crystal, space group, case, functional, remark, result
LaCaSi4, #164, at the lattice parameters of SrCaSi4, hybrid DFT (HSE06), -, density of states within about 0.2 eV of the Fermi level 0.293 states/eV per atom
RbPS3, #71, -, DFT-PBEsol, -, bulk modulus 10 GPa
Ir4PdAuZn6, #139, +2% uniaxial strain parallel to [001], DFT (r2SCAN), -, mean transverse strain -0.755 %
In2Al2P3As, #160, -1% uniaxial strain parallel to [0001], DFT-PBEsol, doubtful, static dielectric constant 12.6
Fr2Ga2Sb2O, #12, -, DFT-PBEsol, -, computed smallest direct gap 0.438 eV
Mn6Zn2CN, #225, -, LDA (VWN), -, density of states within about 0.4 eV of the Fermi level 1.075 states/eV per atom; spin polarisation near the Fermi level -24.26 %; largest spin moment on one atom 2.248 μB
ZrNbCGa, #164, -, DFT-PBEsol, -, phonon-limited resistivity at 300 K 35.9 μΩ cm
Hf4ON, Cmmm, -, DFT (r2SCAN), -, volume 15.4 Å³/atom
NbRhCu, #107, -, OFR2, -, density of states within about 0.2 eV of the Fermi level 0.886 states/eV per atom; mean Fermi velocity 2.311 10⁵ m/s
Y4Si3GeO14, Pm, -, hybrid DFT (HSE06), -, computed band gap 6.47 eV
MgAl3O, #221, -, RPA@r²SCAN, -, formation energy -0.33 eV/atom
CGe, #25, -, DFT-PBEsol, -, volume 12.1 Å³/atom
MnPdNi2, #123, -, WC, -, computed band gap 0.00 eV
Sc2Co2MnFeGe4, #21, -, hybrid DFT (HSE06), not the ground state, net magnetic moment 1.02 μB/atom
In4GeSb2S, I-42m, -, PET-MAD-S 1.6+D3(BJ) (machine-learned potential), -, elastic constant C44 25.54 GPa; Poisson's ratio (Hill average) 0.329; longitudinal speed of sound in a polycrystal 3.679 km/s; transverse speed of sound in a polycrystal 1.859 km/s; elastic Debye temperature 198.1 K
AlTaPt2, #25, at the lattice parameters of MgTaPt2, DFT (LDA), -, computed band gap 0.00 eV
BaLaGa2O6, #225, -, OFR2, -, computed band gap 0.00 eV
ZnIn2GeN4, #121, -, DFT-PBEsol, -, lowest optical phonon at the zone centre (negative if imaginary) 136.6 cm⁻¹
Sr2LaNbO6, #148, -, MS-B86bl, -, volume 15.5 Å³/atom
Cu3AsSe3S, R3m, -, hybrid DFT (HSE06), -, density of states within about 0.2 eV of the Fermi level 0.136 states/eV per atom
TaAl5, #38, -, hybrid DFT (HSE06), -, computed band gap 0.00 eV
chromium monogermanide (CrGe), #198, "(001) biaxial strain, ε = +1%", HISS, -, net magnetic moment 1.96 μB/atom
TlSiS3, #162, "(0001) biaxial strain, ε = +0.5%", r²SCAN+D4, -, volume 23.0 Å³/atom
AlInPBi, #25, -, DFT (r2SCAN), -, formation energy -0.19 eV/atom